First-principles data

orthorhombic CoPt₂ in Immm | DFT-r2SCAN | maximum atomic magnetic moment μ_max 2.21 μ_B | spontaneous magnetization 0.76 T | absolute value of the spin polarization at EF 29 % | energy by which FM order is favored over the best competing order 64 meV per magnetic atom
trigonal Ni₃HfO₅ in P3 | r2SCAN+U | maximum atomic magnetic moment μ_max 1.68 μ_B | spontaneous magnetization 0.00 T | energy by which FM order is favored over the best competing order -62 meV per magnetic atom
NiCo3S4 in P-3m1 | r2SCAN+rVV10 | maximum atomic magnetic moment μ_max 1.83 μ_B | spontaneous magnetization 0.00 T | absolute value of the spin polarization at EF 0.00 % | energy by which FM order is favored over the best competing order -77 meV per magnetic atom
trigonal BaMn₃S₄ in P3₁21 | DFT-HSE06 (remark: the magnetic order is undecided) | maximum atomic magnetic moment μ_max 4.31 μ_B | spontaneous magnetization 0.10 T | energy by which FM order is favored over the best competing order -93 meV per magnetic atom
orthorhombic dichromium phosphide in Pnma | DFT-PBEsol | maximum atomic magnetic moment μ_max 1.16 μ_B | spontaneous magnetization 0.00 T | absolute value of the spin polarization at EF 0.00 % | energy by which FM order is favored over the best competing order -18 meV per magnetic atom
cubic CuIn₃O₆ in Ia3̄ | DFT-r2SCAN | maximum atomic magnetic moment μ_max 0.98 μ_B | spontaneous magnetization 0.00 T | energy by which FM order is favored over the best competing order -25 meV per magnetic atom
rhombohedral MgZnFe₄O₈ in R3m | r2SCAN+U | maximum atomic magnetic moment μ_max 3.96 μ_B | spontaneous magnetization 0.78 T | energy by which FM order is favored over the best competing order -132 meV per magnetic atom; vs experiment: Mg0.5Zn0.5Fe2O4 (alloy, Fd-3m): saturation magnetisation = 0.35 T (ceramic)
monoclinic CuNiFeKrS₄ in P2₁/m | r2SCAN+rVV10 | maximum atomic magnetic moment μ_max 2.64 μ_B | spontaneous magnetization 0.00 T | absolute value of the spin polarization at EF 0.00 % | energy by which FM order is favored over the best competing order -63 meV per magnetic atom